Formula, Space group, Theory, ΔHf [eV per atom]
V4Ti2O13, C2/m, DFT-r2SCAN, -2.79